First-principles data

formula  space group  theory  Fermi-level density of states [per eV per atom]
WRu3  Imm2  r2SCAN meta-GGA  0.78
PtSe4  #14  r²SCAN+rVV10  0.21
Zr3Te  P21/m  r2SCAN meta-GGA  0.78
CrPt2Zn  I4/mmm  r2SCAN meta-GGA  0.54
YPt2In2  P4/nmm  r2SCAN meta-GGA  0.44
Ga2Zr  #74  r2SCAN meta-GGA  0.15
Hf3Cu3S8  #166  r2SCAN meta-GGA  0.26
RhCeAsN  #129  r2SCAN meta-GGA  0.62
Ni2Zr2Mg  #127  r2SCAN meta-GGA  0.64
CaCu5-type Cu5Sr  -  r2SCAN meta-GGA  0.47
Ir5Ni  #38  r2SCAN meta-GGA  1.02
Ag3La4O4S4  #121  r2SCAN meta-GGA  0.38
Al4PdIrBa2  #38  r2SCAN meta-GGA  0.58
Y8S7  #225  r2SCAN meta-GGA  0.54
Ga3Zn8La3  #12  r2SCAN meta-GGA  0.38
RhNi3Mg2  #194  r2SCAN meta-GGA  0.50
VOSe  #156  r²SCAN+rVV10  0.61
PtRh4Sr2B4  #69  r2SCAN meta-GGA  0.094
Sc6P3TeS2  #12  r2SCAN meta-GGA  0.38
AlV4SiC2  #187  r2SCAN meta-GGA  0.45
Al2Ir2MnHf2Mg  #115  r2SCAN meta-GGA  0.17
AuCu3-type Sn3Th  -  r2SCAN meta-GGA  0.69
Bi2Th3N2  #12  r²SCAN+rVV10  0.026
PdRu4Ti5  #123  r2SCAN meta-GGA  0.72